{"formula": "NaCa4GaAs2Te3", "sg": "P21/c", "xc": "r2SCAN+rVV10", "shear modulus [GPa]": 28, "Young's modulus [GPa]": 69}
{"formula": "TaMo2O6", "sg": "P42/mnm", "xc": "r²SCAN", "shear modulus [GPa]": 96, "Young's modulus [GPa]": 253}
{"formula": "LuScO3", "sg": "Pnma", "xc": "r²SCAN", "shear modulus [GPa]": 88.6, "Young's modulus [GPa]": 229}
{"formula": "langbeinite-type Rb2Mg2(SO4)3", "xc": "r²SCAN", "shear modulus [GPa]": 41, "Young's modulus [GPa]": 101}
{"formula": "Y3Cu5", "sg": "P-62m", "xc": "r²SCAN", "shear modulus [GPa]": 19, "Young's modulus [GPa]": 52}
{"formula": "Hf3C2Bi2", "sg": "R-3m", "xc": "r²SCAN", "shear modulus [GPa]": 30, "Young's modulus [GPa]": 77}
{"formula": "Ti16Ga7C8Cl", "sg": "P-6m2", "xc": "PBEsol", "shear modulus [GPa]": 114, "Young's modulus [GPa]": 271}
{"formula": "SrNd3Os4Si12", "sg": "Imm2", "xc": "r²SCAN", "shear modulus [GPa]": 64, "Young's modulus [GPa]": 163}
{"formula": "Ba4CoNb3O12", "sg": "R-3m", "xc": "r²SCAN", "shear modulus [GPa]": 74, "Young's modulus [GPa]": 190}
{"formula": "Pt3Pb3Bi4", "sg": "P4/m", "xc": "r²SCAN", "shear modulus [GPa]": 16, "Young's modulus [GPa]": 44}
{"formula": "Zr3Sb4", "sg": "I-43d", "xc": "r2SCAN+rVV10", "shear modulus [GPa]": 46, "Young's modulus [GPa]": 120}
{"formula": "Mg3MnO4", "sg": "I4/mmm", "xc": "r2SCAN+U", "shear modulus [GPa]": 111, "Young's modulus [GPa]": 271}
{"formula": "GeNb2Te4", "sg": "P21/c", "xc": "r2SCAN+rVV10", "shear modulus [GPa]": 25, "Young's modulus [GPa]": 62}
{"formula": "Nb4O", "sg": "I4/mmm", "xc": "r²SCAN", "shear modulus [GPa]": 75, "Young's modulus [GPa]": 201}
{"formula": "Ca11MgGa8Al3Si12AsN36", "sg": "P1", "xc": "r²SCAN", "shear modulus [GPa]": 88, "Young's modulus [GPa]": 226}
{"formula": "FeCoAs4", "sg": "P2/m", "xc": "r²SCAN", "shear modulus [GPa]": 109, "Young's modulus [GPa]": 258}